Simulation summary

## SrZn2P2 (C2/m)
PET-OMat-S (machine-learned potential) results
atomic volume: 21 Å3/atom

## rhombohedral molybdenum disulfide, 2D sheet, 5 layers
PET-OMat-S+D3(BJ) (machine-learned potential) results
energy of cleavage: 0.5 J/m²

## FeLaSi, (100)-oriented film, about 8 Å thick (on the ordered crystal's own axes)
optB88-vdW results
work function: 3.0 eV

## ordered CdTe0.5S0.5 (P-4m2)
PBE results
VRH shear modulus G: 14.49 GPa
modulus of elasticity (Hill average): 39.08 GPa
ΔE_mix vs. F-43m CdTe and F-43m CdS: 37.70 meV per atom
ν (Hill average): 0.348
longitudinal wave velocity of the polycrystalline aggregate: 3.472 km/s
polycrystalline shear wave velocity: 1.675 km/s